Calculated properties

amorphous indium gallium oxide with an atomic In:Ga ratio of 1:5, In atom (bonded to 6 O at 2.04 to 2.44 Å), quenched structure 7, no defects / r²SCAN (remark: such values missed their lab check, which had only other elements; a learned potential made the glass) / ¹¹⁵In C_Q -281 MHz / asymmetry parameter η of the electric field gradient tensor 0.85
amorphous indium gallium oxide with an atomic In:Ga ratio of 3:1, In atom (bonded to 6 O at 2.07 to 2.50 Å), quenched structure 7, no defects / r²SCAN (remark: such values missed their lab check, which had only other elements; a learned potential made the glass) / ¹¹⁵In C_Q 255 MHz / asymmetry parameter η of the electric field gradient tensor 0.50